{"compound": "V2Co", "space_group": "I4/mcm", "method": "HSE", "bulk modulus [GPa]": 236}
{"compound": "ZnCdN12", "space_group": "P1", "method": "GGA-PBEsol", "bulk modulus [GPa]": 15}
{"compound": "rhombohedral Sc2PC", "space_group": "R-3m", "method": "MACE-MPA-0 (machine-learned potential)", "bulk modulus [GPa]": 130}
{"compound": "trigonal Ti3VAl2C2", "space_group": "P3m1", "method": "PET-OMat-S (machine-learned potential)", "bulk modulus [GPa]": 139}
{"compound": "trigonal ScAgSe2", "space_group": "P-3m1", "method": "r²SCAN", "bulk modulus [GPa]": 69}
{"compound": "tetragonal CsNaHgSe2", "space_group": "I-4m2", "method": "GGA-PBEsol", "bulk modulus [GPa]": 22}
{"compound": "rhombohedral ScBS3", "space_group": "R-3c", "method": "PET-MAD-S 1.6 (machine-learned potential)", "bulk modulus [GPa]": 77}
{"compound": "orthorhombic Cs2CdSeS", "space_group": "Ima2", "method": "GGA-PBEsol", "bulk modulus [GPa]": 20}
{"compound": "orthorhombic Hf2PbGeO8", "space_group": "Cmm2", "method": "GGA-PBEsol", "bulk modulus [GPa]": 197}
{"compound": "SnSi11", "space_group": "P-4m2", "method": "GGA-PBEsol", "bulk modulus [GPa]": 87}
{"compound": "monoclinic ordered Hg0.5Zn0.5S0.5Se0.5", "space_group": "Cm", "method": "PET-OMat-S (machine-learned potential)", "bulk modulus [GPa]": 52}
{"compound": "trigonal KSnAs", "space_group": "P3m1", "method": "DFT-LDA", "bulk modulus [GPa]": 31}